Mg at the Σ3 (111)[1-10] STGB in bcc Mo, solute coverage 1.45 atoms/nm²; RPBE (remark: the same calculation in r2SCAN missed its lab check); segregation energy from its most stable site in bulk Mo (negative if bound) (most stable site) -0.57 eV